Simulation summary

When Ba₂ZnN₂ in #139 is calculated with r2SCAN+rVV10, the magnetic moment is 0.00 μB per atom.

When HfZrN₂ in #194 is calculated with DFT (r2SCAN), the magnetic moment is 0.00 μB per atom.

We ran DFT (r2SCAN) on MgTa₄H₆ in #166 and found that its magnetic moment is 0.00 μB per atom.

When SrTa₂S₄ in #25 is calculated with DFT (r2SCAN), the magnetic moment is 0.00 μB per atom.

We ran r2SCAN+rVV10 on LiLaTe₂ in #14 and found that its magnetic moment is 0.00 μB per atom.

We ran DFT (r2SCAN) on LiGaSn in #187 and found that its magnetic moment is 0.00 μB per atom.

We ran r2SCAN+rVV10 on MgGa₂Te₂S₂ in #166 and found that its magnetic moment is 0.00 μB per atom.

When NaTlF₄ in #141 is calculated with DFT (r2SCAN), the magnetic moment is 0.00 μB per atom.

When rock-salt zirconium(III) nitride in #225 is calculated with r2SCAN+rVV10, the magnetic moment is 0.00 μB per atom.

When K2AcNb3O9 in P4/mmm is calculated with DFT (r2SCAN), the magnetic moment is 0.00 μB per atom.

When K₂Cd₃BH₄ in #143 is calculated with r2SCAN+rVV10, the magnetic moment is 0.00 μB per atom.

We ran DFT (r2SCAN) on AgSnSeI in P3m1 and found that its magnetic moment is 0.00 μB per atom.

When PdTeSe in #198 is calculated with DFT (r2SCAN), the magnetic moment is 0.00 μB per atom.

We ran r2SCAN+rVV10 on caesium lead bromide in #194 and found that its magnetic moment is 0.00 μB per atom.

When ScSbO₄ in #65 is calculated with hybrid DFT (HSE06), the magnetic moment is 0.00 μB per atom.

When copper germanium sulphide in #36 is calculated with DFT (r2SCAN), the magnetic moment is 0.00 μB per atom.

We ran DFT (r2SCAN) on Sr₂WRe₂O₁₂ in #32 and found that its magnetic moment is 0.00 μB per atom.

When Na4BaTe2 in R-3m is calculated with r2SCAN+rVV10, the magnetic moment is 0.00 μB per atom.

We ran r2SCAN+D3 on CaGaTeBr3 in P3m1 and found that its magnetic moment is 0.00 μB per atom.

We ran DFT (r2SCAN) on La₂TcH₆ in #225 and found that its magnetic moment is 0.00 μB per atom.

When PrH₂F in #139 is calculated with DFT (r2SCAN) (remark: 4f moments left out), the magnetic moment is 0.00 μB per atom.

When double perovskite cesium sodium scandium chloride is calculated with HSE06+D3, the magnetic moment is 0.00 μB per atom.

When Cs₃MgI₅ in #140 is calculated with r2SCAN+rVV10, the magnetic moment is 0.00 μB per atom.

When SrCrMoS₄ in #6 is calculated with r2SCAN+rVV10, the magnetic moment is 0.00 μB per atom.